Computed values

crystal & symmetry & case & functional & remark & result \\
\hline
PH$_4$I & No. 129 & Sn at the P position, 1 in 8 & revTPSS & - & calculated largest energy gap near the Fermi level 3.909 eV; calculated energy gap between occupied and unoccupied states 0.000 eV \\
MgV2Ga4 & I4/mmm & neutral Mg vacancy, 28-atom cell, from the pure elements & DFT (PBEsol) & - & defect formation enthalpy ΔH$_f$ 0.48 eV \\
Sr$_2$Cu & - & (110) surface slab, about 8 Å thick & optB88-vdW & - & electron work function 2.58 eV \\
TaPt3Se6Te2 & P3m1 & Ga substituting for Pt (site 1 of 3), 1 in 9 & r²SCAN+D3(BJ) & - & electronic density of states near the Fermi level (within about 0.4 eV) 0.340 states/eV per atom \\
Cs$_2$Fe$_2$TeI$_7$ & No. 1 & far pair & DFT (PBEsol) & not the ground state & M$_{tot}$ per cell 18 μ_B; maximum spin magnetic moment on a single atom 3.447 μ_B; defect pairing energy (negative when pairing is favourable) 0.038 eV \\
YAlSi$_2$(10$\bar{1}$1) surface & No. 164 & 6.7 Å film & vdW-DF2 & - & electron work function 4.12 eV \\
ordered Ga$_{0.75}$Al$_{0.25}$P$_{0.375}$As$_{0.625}$ & No. 6 & neutral As monovacancy (site 1 of 5), 32-atom cell & DFT (PBEsol) & - & calculated energy gap between occupied and unoccupied states 0.000 eV \\
TaRuFeAl(110) surface & No. 216 & 8.5 Å film & HSE06 hybrid DFT & - & net magnetic moment μ 0.17 μ_B/atom \\